{"compound": "orthorhombic TiPt5", "space_group": "Cmmm", "method": "r2SCAN", "permittivity at 633 nm (ε1)": -3.0, "permittivity at 633 nm (ε2)": 45}